BiVCl6 (R-3) (-2% uniaxial strain along [0001]) was studied in DFT (LDA), where its mean density of states in a window of roughly ±0.2 eV centred on E_F equals 0.725 states/eV per atom, its spin polarization ratio near the Fermi energy equals 100 %, its largest atomic spin magnetic moment equals 1.744 Bohr magnetons, its total energy per atom referenced to zero strain equals 1.255 meV atom⁻¹ and its uniaxial stress (+ tensile, − compressive) equals -0.935 GPa. Within hybrid DFT (HSE06), RhNiZnGa (F-43m, No. 216) ((110)-plane biaxial strain: +1.2%) is found to have a mean density of states in a window of roughly ±0.2 eV centred on E_F of 0.342 states/eV per atom, an average Fermi velocity of 6.081 10⁵ m/s, a total energy per atom referenced to zero strain of 2.902 meV atom⁻¹ and an avg. in-plane stress (+ = tension) of 2.853 GPa. IrPt4Ag3 (P3m1, No. 156) was studied in MGGAC, where its mean density of states in a window of roughly ±0.2 eV centred on E_F equals 0.874 states/eV per atom and its spin polarization ratio near the Fermi energy equals -3.62 %. Within vdW-DF-cx, TiBrI2 (Ama2, No. 40) (ε_[010] = +3%, uniaxial) (remark: doubtful: the k-mesh, or the interpolation on it, may be too coarse) is found to have a mean density of states in a window of roughly ±0.2 eV centred on E_F of 1.200 states/eV per atom, a spin polarization ratio near the Fermi energy of 83.75 % and a largest atomic spin magnetic moment of 0.452 Bohr magnetons. VMn2Al5 (I4/mmm, No. 139) was studied in optB86b-vdW, where its mean density of states in a window of roughly ±0.2 eV centred on E_F equals 0.435 states/eV per atom, its spin polarization ratio near the Fermi energy equals -43.67 % and its largest atomic spin magnetic moment equals 2.084 Bohr magnetons. BaIrPb (P4/nmm, No. 129) (at p = 4 GPa) was studied in BLYP, where its mean density of states in a window of roughly ±0.2 eV centred on E_F equals 0.668 states/eV per atom. CoPtCu5 (Cm, No. 8) ((001)-plane biaxial strain: +1%) was studied in vdW-DF-cx, where its mean density of states in a window of roughly ±0.2 eV centred on E_F equals 0.720 states/eV per atom, its spin polarization ratio near the Fermi energy equals -54.52 % and its largest atomic spin magnetic moment equals 1.541 Bohr magnetons. Within optB88-vdW, VTiNbS6 (R3) (on the lattice of VHfNbS6) is found to have a mean density of states in a window of roughly ±0.2 eV centred on E_F of 0.543 states/eV per atom, a spin polarization ratio near the Fermi energy of 52.09 % and a largest atomic spin magnetic moment of 1.235 Bohr magnetons. VRu3 (Pm-3m, No. 221) was studied in GW (G0W0@PBEsol), where its mean density of states in a window of roughly ±0.2 eV centred on E_F equals 1.099 states/eV per atom and its average Fermi velocity equals 4.431 10⁵ m/s. Within TASK, In3As2Sb (Immm, No. 71) (+3% biaxial strain in (001), no Poisson relaxation) is found to have a mean density of states in a window of roughly ±0.2 eV centred on E_F of 0.538 states/eV per atom. Within optB88-vdW, Au5Ag4Sn (P3m1, No. 156) is found to have a mean density of states in a window of roughly ±0.2 eV centred on E_F of 0.281 states/eV per atom. Within WC, Cu2HgGeSeTe3 (Cm) (+2.4% biaxial strain in the (001) plane, other dimensions held) is found to have a mean density of states in a window of roughly ±0.2 eV centred on E_F of 0.079 states/eV per atom. selenium (Pm-3m, No. 221) was studied in DFT (LDA), where its mean density of states in a window of roughly ±0.2 eV centred on E_F equals 0.502 states/eV per atom and its average Fermi velocity equals 15.75 10⁵ m/s. Within vdW-DF2, UNI (P4/nmm, No. 129) (remark: doubtful) is found to have a mean density of states in a window of roughly ±0.2 eV centred on E_F of 1.162 states/eV per atom and a spin polarization ratio near the Fermi energy of 100 %. Within mBEEF, IrAgCu2Ga4 (P3m1, No. 156) (with the lattice vectors of IrAgCu2Al4) is found to have a mean density of states in a window of roughly ±0.2 eV centred on E_F of 0.215 states/eV per atom. InGa3N3Sb (Cm, No. 8) (+2.4% biaxial strain in (001), no Poisson relaxation) was studied in DFT (r2SCAN) (remark: doubtful), where its mean density of states in a window of roughly ±0.2 eV centred on E_F equals 0.139 states/eV per atom and its total energy per atom referenced to zero strain equals 8.319 meV atom⁻¹.